Simulation summary

[r²SCAN+rVV10 shifted to the HSE06 gap] DyHCl2 (P6_3/mmc): long-wavelength index of refraction = 1.96, electronic dielectric constant = 3.83, real part of the complex refractive index at 589 nm = 2.00, long-wavelength birefringence = 0.118, birefringence value (Δn) at λ = 589 nm = 0.132, Abbe number = 33